We ran r²SCAN+U on Ca₂NiSbO₆ (#2) and found that its formation energy is -2.23 eV atom⁻¹.